formula	system	method	remark	result
nitrogen incorporated in place of oxygen in an amorphous In-Zn-O network (In-to-Zn ratio of 5 to 1)	O site originally coordinated by two Zn at 1.86 and 1.98 Å and one In at 2.04 Å	HSE06 (relaxed in HSE06)	a learned potential made the glass; not checked against measurements, and a related check on crystals missed; one site in one model	transition level below conduction band (+1/0) 0.36 eV; transition level below conduction band (0/-1) -0.35 eV; transition level above valence band (+1/-1) 1.98 eV; transition level above valence band (+1/0) 1.62 eV; transition level above valence band (0/-1) 2.34 eV
interstitial H in loosely packed, low-density amorphous InGaZnO$_4$ (5.24 g/cm³)	independent structural model 8 with 168 atoms	HSE06 (relaxed in HSE06)	a learned potential made the glass; not checked against measurements; the RPA puts such levels lower in energy	transition level below conduction band (+1/-1, between each charge's most stable site, counting only the hydride at -1) -0.79 eV; transition level below conduction band (+1/-1, between each charge's most stable site) -0.58 eV
O-site F dopant in amorphous InGaZnO (In/Ga/Zn = 3/2/1)	O site originally coordinated by two Ga at 1.86 and 1.95 Å and one In at 2.15 Å	DD-PBE0	a learned potential made the glass; not checked against measurements; one site in one model; includes a lasting rearrangement of the glass	transition level below conduction band (+1/-1) -0.59 eV
O_i defect in amorphous In-Ga-Zn oxide, cation ratio In:Ga:Zn = 1:1:4	at a site where it rests at charge 0 as a peroxide ion, with O bonded to Zn at 1.94 Å, Zn at 2.02 Å, Zn at 2.26 Å, and O bonded to In at 2.11 Å, In at 2.19 Å	HSE06 (relaxed in HSE06)	a learned potential made the glass; not checked against measurements, and a related check on crystals missed; the RPA puts such levels lower in energy; one site in one model	transition level below conduction band (0/-2) 0.82 eV
an interstitial O2 molecule in amorphous In-Ga oxide (In:Ga = 1:1)	mean over sites beside voids	r2SCAN	a learned potential made the glass; not checked against measurements, and a related check on crystals missed	transition level below conduction band (0/-2) 0.40 eV; transition level below conduction band (0/-1) 0.45 eV; transition level below conduction band (-1/-2) 0.32 eV
Ti_N in free-standing monolayer h-BN	-	r2SCAN+rVV10 + SOC	the same atoms are lower as another defect; the conduction band edge is a weakly bound state; such values missed their lab check	transition level below conduction band (+2/+1) 6.33 eV; transition level below conduction band (+1/0) 3.87 eV; transition level below conduction band (0/-1) 1.39 eV
interstitial O in amorphous In-Ga-Zn oxide (In:Ga:Zn = 2:1:2)	at a site where it rests at charge 0 as a peroxide ion, with O bonded to Ga at 1.98 Å, In at 2.24 Å, and O bonded to Zn at 1.95 Å, Zn at 1.99 Å	r2SCAN	a learned potential made the glass; not checked against measurements, and a related check on crystals missed; the RPA puts such levels lower in energy; one site in one model	transition level below conduction band (0/-2) 0.68 eV
H_i defect in amorphous In-Ga-Zn oxide, cation ratio In:Ga:Zn = 4:2:3	averaged over samples	HSE06	a learned potential made the glass; not checked against measurements; the RPA puts such levels lower in energy; some of its traps are shallow in r2SCAN, and may ionise in a larger cell	transition level below conduction band (+1/-1, between each charge's most stable site) -0.77 eV